compound & system & theory & remark & lower limit of log10 of the uptake rate on oxidized Cu over that on SiOCH at 150 °C & upper limit of the common logarithm of the ratio of the uptake rate on oxidized copper to that on SiOCH at 150 °C \\
\hline
model native CuO_x surface (Cu₂O(100), 5.6 bridge-bonded OH per nm²) relative to a model SiOCH surface (methylated amorphous SiO₂, 2.8 Si-CH₃ and 1.4 OH per nm²) & initial uptake of bis(ethylcyclopentadienyl)ruthenium after the inhibitor ethanol (100 Pa; a layer with a one-molecule gap in each cell wherever it stays), precursor gas at 10 Pa & transition-state theory on HSE06-D3(BJ)//r²SCAN+rVV10 (no better than guessing on published processes) & r2SCAN+rVV10 missed its lab check on sticking probabilities; first steps on ideal surfaces, not a film's selectivity; one patch of a glass that a learned potential made; the limits are for a further step that takes 1 s or no time; the slab may have a lower form; this approach missed its lab check on selectivity; uptake on SiOCH is rough; uptake on oxidised Cu is rough & 0.0 & 3.4 \\